According to PBEsol (partly with r²SCAN force constants) + T-matrix and Boltzmann transport, a substitutional chromium dopant (Cr_C) in diamond (carbon) (neutral, 2 unpaired electrons, 1e20 defects/cm³, 300 K, relaxation-time approximation) (remark: the same calculation in r2SCAN missed its lab check; leaves out scattering by the defect's spin or reorientation; from a small supercell, whose images affect the defect strongly) has a frequency up to which the spectral thermal conductivity integrates to 50% of κ_lat of 8.2 THz and a phonon mean free path at 50% cumulative thermal conductivity of 270 nm.
According to LDA, NaCl-type GaN with Ge on 12.5% of cation sites, compensated by 4.17% cation-site vacancies (stress-free, one quasi-random Ga40Ge6N48 cell) (remark: not checked against measurements) has an a of 4.186 angstrom.
According to rev-vdW-DF2 on r²SCAN+rVV10 geometries, one CH4 molecule in low-density amorphous SiO2 (at one cell's lowest site, centred 3.5 Å from the nearest atom of the undisturbed glass, closest contact H to O 2.76 Å) (remark: not checked against measurements; the glass is a bond-switching model) has a gas insertion energy E_ins (w.r.t. the free gas, negative for binding) of -0.29 eV.
At the r²SCAN level, a Zn atom (bonded to 4 O; 2.34 Å from the defect) at interstitial H (charge -1; as H on metal; nearest metals Zn at 1.7 Å, In at 2.1 Å, Zn at 2.3 Å, Ga at 2.6 Å and In at 3.2 Å) in amorphous indium gallium zinc oxide with an atomic ratio of In:Ga:Zn = 1:1:2 (remark: not checked against measurements; a learned potential made the glass; usually not the lowest form at this charge; without the cell's charged background, about 0.2 eV higher per unit of positive charge; with the core hole its sign may differ) shows an initial-state ΔBE(Zn 1s) vs. the Zn mean in the defect-free film of 0.12 eV and an initial-state Zn 1s core-level binding energy shift relative to the same atom in the defect-free structure of -0.17 eV.
At the r²SCAN+rVV10 level, P21/c-phase Hf0.25Zr0.75O2 with an uncompensated oxygen-vacancy concentration of 3.12% of oxygen sites (stress-free, one quasi-random Zr24Hf8O62 cell) (remark: not checked against measurements) shows an energy difference from the polar Pca2_1 phase, E − E(Pca2_1) of -29.2 meV per formula unit.
At the optB88-vdW//rev-vdW-DF2 level, the reaction Mo(N(CH3)2)* → Mo(CH3NCH2)* + H* on Si-terminated tetragonal MoSi2(112) (remark: the same calculation in rev-vdW-DF2 missed its lab check; the barrier may be too low, as DFT didn't follow the whole path) shows an activation energy from the adsorbed reactant of 0.64 eV.
According to rev-vdW-DF2//r²SCAN+rVV10, the reaction Al(CH3COO)2* + CH3COOH(g) → Al(CH3COO)3* + H* (on O) at a top Al atom (originally bonded to 3 O) on bare (0001) surface of α-Al2O3 (1.37 nm² cell) (remark: not checked against measurements; a state may be metastable) has a reaction energy of the ligand's uptake of -2.30 eV.
According to rev-vdW-DF2, AlH2(N(CH3)2) adsorbed at the Al/Ni-terminated (110) face of NiAl has a ΔZPVE on adsorption of 0.05 eV, a net Bader charge of the adsorbate of -0.02 e, a work function shift on adsorption at 1 adsorbate per 0.94 nm² of -0.51 eV and a largest harmonic frequency of the adsorbed species of 2994 cm^-1.
At the r²SCAN+rVV10 level, a shorted capacitor of polar (Pca21) Hf0.5Zr0.5O2 (001) between Mo(110) electrodes (8 cation planes thick, ordered alloy, bcc Mo strained to fit the film, abrupt single-domain model, polarization counted from cubic fluorite, with 1/6 O removed for each outermost cation at its top interface, polarized toward the top interface, at the interface that the polarization points toward) (remark: not checked against measurements; the film reconstructed here) shows an areal number density of film O to electrode Mo contacts of 8.8 per nm², a shortest O(film)–Mo(electrode) distance of 2.13 angstrom, an average O–Mo contact length (O in the film, Mo in the electrode) of 2.18 angstrom, an areal number density of film Zr to electrode Mo contacts of 13.9 per nm², a shortest Zr(film)–Mo(electrode) distance of 2.75 angstrom and an average Zr–Mo contact length (Zr in the film, Mo in the electrode) of 3.14 angstrom.
At the HISS level, an O vacancy near the interface of SiO2 on the polar faces of 4H-SiC (0.9 Å into the amorphous SiO2 from interface 1, the Si face, (0001), of 4H-SiC against SiO2, total charge 0, reaction: Si-Si + H2 → Si-H + H-Si) (remark: one path at one site in one model; may include a change elsewhere in the stack; not checked against measurements) shows an initial-state energy relative to the isolated neutral site and gas-phase H2 of 0.84 eV, an E_TS − E(site⁰) − E(H2, gas) of 2.44 eV and an energy of the reaction-path end point relative to the neutral site and H2 at infinite separation of -0.33 eV.
According to transition-state theory on ωB97M-V//r²SCAN+rVV10, the reaction RuCpEt(CO)2 → Ru(C5H5)Et(CO)* + CO (RuCpEt(CO)2 = dicarbonyl(cyclopentadienyl)(ethyl)ruthenium) at a full inhibitor layer of acetic acid (bound by AcOH + NH2* → C2H3O2* + NH3; 4.3 per nm²), less one molecule per cell, on amorphous Si3N4 with surface densities of 4.3 NH2 and 4.3 NH per nm² (1.16 nm² cell, gas at 10 Pa) (remark: not checked against measurements; an unconfirmed saddle; its edge-sharing tetrahedra may be unusually reactive; one patch of a glass that a learned potential made; the separated products may be too high; the slab has a lower form; with estimated vibrations) has a log₁₀ of the net reaction rate per surface site (s⁻¹) at 150 °C, side reactions ignored of -14.7, a log₁₀ of the net reaction rate per surface site (s⁻¹) at 250 °C, side reactions ignored of -12.0 and a log₁₀ of the net reaction rate per surface site (s⁻¹) at 350 °C, side reactions ignored of -10.2.
At the rev-vdW-DF2//r²SCAN+rVV10 level, the reaction 1/2 Br2(g) → Br(surface) on Br-covered Cu(111) at a coverage of 13.7 Br atoms/nm², starting from the clean surface (0.66 nm² cell) (remark: r2SCAN+rVV10 missed its lab check; a rebuilt layer, which a real surface needn't reach) shows a mean reaction energy between zero coverage and this coverage of -1.15 eV and an average reaction energy from 9.1 per nm² to this coverage of -0.84 eV.
According to r²SCAN, polar orthorhombic (Pca21) HfO2 with La on 3.12% of the cation sites and F on 1.56% of the anion sites (stress-free, one quasi-random Hf31LaO63F cell, single domain, axis 1 the long one and 3 along the polarization as counted from fluorite) (remark: not checked against measurements) has a piezoelectric tensor element e33 of -1.31 C m⁻², a piezoelectric tensor element e31 of -1.83 C m⁻², a piezoelectric tensor element e32 of -1.40 C m⁻², a piezoelectric tensor element e15 of -0.28 C m⁻² and a piezoelectric tensor element e24 of 0.62 C m⁻².
According to r²SCAN, a freestanding 0.95-nm-diameter nanowire oriented along the [10-10] direction of Os (osmium) (space group P63/mmc) (24 atoms per repeat) (remark: not checked against measurements; magnetic here, unlike the bulk, perhaps spuriously) has an energy per atom relative to the bulk crystal at 0 K of 1.479 eV atom⁻¹ and an effective surface energy γ_eff at 0 K (excess energy per nominal area) of 4.01 J/m².
At the PBE0-D3(BJ)//ωB97X-D3(BJ) level, the gas-phase dissociative electron attachment e⁻ + SbH2(iPr) → SbH2 + iPr⁻ (remark: not checked against measurements) shows a reaction threshold energy from thermochemistry at 0 K of 2.45 eV.
At the PBE0-D3(BJ) level, the gas-phase reaction SnMe3Cl → SnMe2Cl + Me shows a ΔH_diss(298 K) of the bond of 281.3 kJ mol⁻¹ and a ΔS of reaction at T = 298 K and p = 1 bar of 164 J/(mol K).
At the ωB97M-V//ωB97X-D3(BJ) level, gaseous Sb(NH2)2 (name: diamidoantimony) shows a Sb 5p character of the excess-electron orbital in the relaxed anion of 97 % and an rms radius of the anion orbital holding the extra electron after geometry relaxation of 1.9 angstrom.
According to optB88-vdW//rev-vdW-DF2, the reaction Co(acac)* + H* → Co* + Hacac* on Si-terminated CoSi2(111) (Hacac: acetylacetone (enol), acac: acetylacetonate) (remark: this method puts whole depositions too far uphill) has a Δ_rE for separately adsorbed species of 0.41 eV.
At the optB88-vdW on rev-vdW-DF2 geometries level, an ordered monolayer of the phosphonic acid C18H39O3P (R-PO(OH)2 → RPO3H* + ½ H2, R = octadecyl) on (110) face of bare tantalum (4.35 molecules per nm², 1 per cell) (remark: not checked against measurements; noisy by about 0.05 eV) shows a bare-substrate work function of 4.99 eV.
According to ωB97M-V//PBE0-D3(BJ), gaseous Pd(iPr-amd)2 (iPr-amd: N,N'-diisopropylacetamidinato) has a ground-state spin multiplicity of 1.
At the PBE0-D3(BJ) level, the gas-phase reaction AlFCl2 → AlCl2 + F (remark: not checked against measurements) shows a ΔH_diss(298 K) of the bond of 612.9 kJ mol⁻¹ and a ΔS of reaction at T = 298 K and p = 1 bar of 138 J/(mol K).
At the transition-state theory on ωB97M-V//r²SCAN+rVV10 level, the reaction Si-H* + SiHCl3 → Si-Cl* + SiH2Cl2 on Si0.5Ge0.5(100)-(2×1):H (1 H per dimer atom) (1.22 nm² cell, gas at 10 Pa) (remark: r2SCAN+rVV10 missed its lab check on sticking probabilities; one random arrangement of the alloy; with estimated vibrations) shows a log₁₀ of the net reaction rate per surface site (s⁻¹) at 150 °C, side reactions ignored of -16.3, a log₁₀ of the net reaction rate per surface site (s⁻¹) at 250 °C, side reactions ignored of -13.1, a log₁₀ of the net reaction rate per surface site (s⁻¹) at 350 °C, side reactions ignored of -11.0 and a log₁₀ of the net reaction rate per surface site (s⁻¹) at 450 °C, side reactions ignored of -9.4.
According to PBE0-D3(BJ)//ωB97X-D3(BJ), the gas-phase ligand exchange Ni(CH2CHCH2)Cp + Al(CH3)2Cl → NiCpCl + Al(CH2CHCH2)(CH3)2 (remark: not checked against measurements) has a ΔH_rxn at 298 K of 77.0 kJ mol⁻¹.
According to RPBE, pseudomorphic V on Hf(0001) (remark: the same calculation in r2SCAN+rVV10 missed its lab check on wetting; the slab's magnetism may be an artefact) has a per-atom energy of deposited monolayer 1 relative to the unstrained bulk metal (negative if the film wets the substrate) of 0.65 eV, a ΔE per atom for adding monolayer 2 from unstrained bulk metal of 0.35 eV, a ΔE per atom for adding monolayer 3 from unstrained bulk metal of 0.48 eV, a difference in surface energy between the 1 ML-covered and clean substrate, film atoms referenced to the bulk metal of 1.15 J/m², a cohesive energy per atom of the first monolayer on the substrate, including film–substrate bonding, vs. free atoms (positive = bound) of 4.18 eV and an energy per film atom to move the first monolayer from on top of the substrate to just below its top layer of -0.05 eV.